| Formula | Space group | Case | Method | Remark | Result |
|---|---|---|---|---|---|
| Li3Mg2ZnN3 | Imm2 | gap: HSE06, wavelength: 400, thickness: 500 | r2SCAN meta-GGA | - | calculated Kane energy at the minimum direct band gap 5.34 eV |
| MnCrS2 | R3m | - | r2SCAN meta-GGA | - | mass density 3.42 g/cm^3; cohesive energy per atom 4.05 eV per atom; DOS at the Fermi level 0.453 per eV per atom |
| PtGeSe | #29 | - | r2SCAN+rVV10 | - | formation enthalpy -0.6 eV per atom |
| ZnCrVO$_{4}$ | #74 | - | r2SCAN meta-GGA | the magnetic order is undecided | total magnetic moment per atom 0.1 μ_B/atom |
| Gd$_{2}$CF$_{2}$ | #164 | - | r2SCAN meta-GGA | - | mass density 7.84 g/cm^3; decomposition energy (negative if stable) -71 meV atom⁻¹; cohesive energy per atom 6.07 eV per atom |
| Mn$_{4}$NI$_{5}$ | #82 | - | r2SCAN+U | - | total magnetic moment per atom 0.0 μ_B/atom |
| Re$_{3}$N | #187 | NM calculation | r2SCAN meta-GGA | - | formation enthalpy -0.1 eV per atom |
| NdTe | #225 | - | r2SCAN meta-GGA | 4f moments left out | total magnetic moment per atom 0.0 μ_B/atom |
| RbBS3 | P21/c | - | r2SCAN meta-GGA | - | shear modulus G 11 GPa; tensile modulus 27 GPa |
| MgFeO(AsO$_{4}$) | #15 | - | r2SCAN meta-GGA | - | largest local moment 3.84 μB; saturation magnetic polarisation J$_{s}$ 0.00 T; energy gain of the FM state over the most stable alternative spin configuration -134 meV per magnetic atom |
| cubic pyrochlore Cd$_{2}$Nb$_{2}$O$_{7}$ | - | - | r2SCAN meta-GGA | - | formation enthalpy -2.4 eV per atom |
| SnRu$_{2}$O$_{2}$Cl$_{4}$ | #12 | - | r2SCAN meta-GGA | - | mass density 4.78 g/cm^3; decomposition energy (negative if stable) 251 meV atom⁻¹; cohesive energy per atom 3.80 eV per atom |